Computed values

[r2SCAN+rVV10] diamond(100)-(2×1), with one H on each dimer atom, after replacing 7.9 H per nm² by Cl, 1.01 nm^2 surface supercell (remark: from a provisional projection): mean ICOHP of the intact C–C back bonds before modification, for surface C bonded to 1 Cl of the added atoms = -10.07 eV, ICOHP_avg,after of retained C–C back bonds for surface C coordinated by 1 added Cl = -10.09 eV